Simulation summary

[dielectric-dependent r2SCAN hybrid on r2SCAN geometries] silicon carbide (space group F4̄3m, #216), He_i at the C-terminated core of the Lomer dislocation, Burgers vector 1/2⟨110⟩, line along ⟨110⟩, glide plane (001), core structure: 5/7 ring, one defect per 12.3 Å of line (remark: the same calculation in r2SCAN missed its lab check in Si; the crystal between the cell's cores is strongly sheared): binding energy to the dislocation (positive if they attract, charge 0) = 1.49 eV